Calculated properties

At the rev-vdW-DF2 level, Mo(PhMe)2 adsorbed on Mo(110) precovered with 9.1 O per nm² (1.75 nm² cell) (remark: includes a transfer of charge that depends on the cell, and is probably overstated) shows a longest intra-adsorbate Mo-C bond length of 2.30 angstrom and a maximum C-C bond length within the adsorbate of 1.50 angstrom. At the rev-vdW-DF2 level, Mo(C6H6)2 on Si-terminated tetragonal MoSi2(112) in the presence of preadsorbed hydrogen (4.8 × 10¹⁴ atoms/cm²) (1.65 nm² cell) shows a longest intra-adsorbate Mo-C bond length of 2.31 angstrom and an intra-adsorbate C–C bond length of 1.42 angstrom.